First-principles data

Q: What does DFT-r2SCAN give for GaNa4I3Cl2 (space group Cm)?
A: The average bond length from I to its 6 closest atoms is 3.201 angstrom and the average bond length from Cl to its 6 closest atoms is 2.979 angstrom.